compound; space group; theory; free-carrier plasma energy without interband screening [eV]; smallest principal value of unscreened ħω_p [eV]; lowest plasmon energy [eV]; plasmonic quality factor −ε_1/ε_2 at 633 nm; total solar absorptance of an opaque surface [%]; VLT (10 nm film) [%]
Hf5Al3C; No. 193; r2SCAN; 3.22; 2.27; 16.33; 0.11; 45; 26